Calculated properties

Crystal, System, Method, Remark, Axial ⁵³Cr hyperfine coupling b (A∥ = a + 2b) [MHz]
tetragonal rutile SnO2, "chromium substitutional on tin (Cr_{Sn}), charge +2, spin 1, about C2v symmetry, nucleus: Cr with 6 O at 1.67 to 2.26 Å, part of the defect and with the most spin", r2SCAN on HSE06 geometries, "transition-metal guests' couplings missed their lab check; the orbital term is left out, and may be large; in a test radical the isotropic part was over 25% off the all-electron value", 12.3